C3 Mo2 Ti2 (C2/m, No. 12) was studied in r2SCAN, where its D_calc equals 6.785 g/cm3, its mean NN distance equals 2.095 angstrom, its lattice constant a equals 10.07 angstrom, its unit-cell edge length b equals 3.046 angstrom, its cell length c equals 5.272 angstrom and its β (conventional cell) equals 101.5 degrees.
Ni1 Si2 V2 (P4/mbm, No. 127) was studied in r2SCAN, where its D_calc equals 5.796 g/cm3, its mean NN distance equals 2.344 angstrom, its lattice constant a equals 5.963 angstrom, its cell length c equals 3.492 angstrom and its ⟨dNN⟩ (V site, 15-fold coordination) equals 2.772 angstrom.
rhodium diarsenide (P2_1/c, No. 14) was studied in r2SCAN, where its D_calc equals 8.008 g/cm3, its mean NN distance equals 2.437 angstrom, its lattice constant a equals 6.092 angstrom, its unit-cell edge length b equals 6.103 angstrom, its cell length c equals 6.179 angstrom and its β (conventional cell) equals 114.2 degrees. Experiment gives it a density of 8.15 g/cm³ (arsenopyrite, 298 K).
Within r2SCAN, Cd5 S1 Te4 (I-4m2, No. 119) is found to have a D_calc of 5.543 g/cm3, a mean NN distance of 2.762 angstrom, a lattice constant a of 4.562 angstrom, a cell length c of 31.80 angstrom and a ⟨dNN⟩ (Cd site, 4-fold coordination) of 2.784 angstrom.
Al1 Cl6 Sc1 (C2, No. 5) was studied in HSE06+D3, where its D_calc equals 2.354 g/cm3, its mean NN distance equals 2.346 angstrom, its lattice constant a equals 6.197 angstrom, its unit-cell edge length b equals 10.73 angstrom, its cell length c equals 6.376 angstrom and its β (conventional cell) equals 108.7 degrees.
Within r2SCAN, Au2 Hf2 Pd3 Pt1 (C222, No. 21) is found to have a D_calc of 15.89 g/cm3, a mean NN distance of 2.842 angstrom, a lattice constant a of 5.729 angstrom, a unit-cell edge length b of 8.060 angstrom, a cell length c of 5.726 angstrom and an average distance between Pd and its 12 nearest neighbours of 2.859 angstrom.
C1 Ca2 N2 O1 (R-3m, No. 166) was studied in HSE06, where its D_calc equals 2.673 g/cm3, its mean NN distance equals 1.829 angstrom, its lattice constant a equals 3.550 angstrom, its cell length c equals 23.25 angstrom and its ⟨dNN⟩ (Ca site, 6-fold coordination) equals 2.441 angstrom.
Bi1 Br6 Mg1 Tl1 (P312, No. 149) was studied in HSE06, where its D_calc equals 4.592 g/cm3, its mean NN distance equals 2.792 angstrom, its lattice constant a equals 7.204 angstrom, its cell length c equals 7.379 angstrom and its ⟨dNN⟩ (Tl site, 6-fold coordination) equals 3.390 angstrom.